Simulation summary

Q: What does RPBE + transition-state theory with r2SCAN vibrations give for orthorhombic hafnium disilicide (HfSi2) in Cmcm, #63 (stoichiometric crystal) (remark: the same calculation in r2SCAN missed its lab check on diffusion in compounds; a lower path may exist)?
A: The activation energy for net-transport (not tracer) diffusion of Hf along the a axis at 300 °C is 3.63 eV, the lg D of Hf parallel to a at 100 °C, mass-transport diffusivity rather than tracer diffusivity, D in cm² s⁻¹ is -49.8, the lg D of Hf parallel to a at 300 °C, mass-transport diffusivity rather than tracer diffusivity, D in cm² s⁻¹ is -32.7 and the lg D of Hf parallel to a at 400 °C, mass-transport diffusivity rather than tracer diffusivity, D in cm² s⁻¹ is -28.0.

Task: estimate the PBEsol + transition-state theory with r2SCAN vibrations result for orthorhombic hafnium monosilicide (HfSi) in Pnma, #62 (0.2 at.% excess Si) (remark: the same calculation in r2SCAN missed its lab check on diffusion in compounds; a lower path may exist).
Answer: activation energy for net-transport (not tracer) diffusion of Hf along the a axis at 300 °C 4.59 eV, lg D of Hf parallel to a at 100 °C, mass-transport diffusivity rather than tracer diffusivity, D in cm² s⁻¹ -65.6, lg D of Hf parallel to a at 300 °C, mass-transport diffusivity rather than tracer diffusivity, D in cm² s⁻¹ -44.2 and lg D of Hf parallel to a at 400 °C, mass-transport diffusivity rather than tracer diffusivity, D in cm² s⁻¹ -38.1

Task: estimate the r2SCAN + transition-state theory with r2SCAN vibrations result for orthorhombic HfAl in Cmcm, #63 (0.2 at.% excess Hf) (remark: this method missed its lab check on diffusion in compounds; a lower path may exist).
Answer: activation energy for net-transport (not tracer) diffusion of Hf along the a axis at 300 °C 2.79 eV, lg D of Hf parallel to a at 100 °C, mass-transport diffusivity rather than tracer diffusivity, D in cm² s⁻¹ -42.3, lg D of Hf parallel to a at 300 °C, mass-transport diffusivity rather than tracer diffusivity, D in cm² s⁻¹ -29.2, lg D of Hf parallel to a at 400 °C, mass-transport diffusivity rather than tracer diffusivity, D in cm² s⁻¹ -25.5, Arrhenius prefactor of the a-axis net-transport (non-tracer) diffusivity of Hf 2e-05 cm²/s and activation volume for net-transport (non-tracer) diffusion of Hf along the a axis 0.63 atomic volumes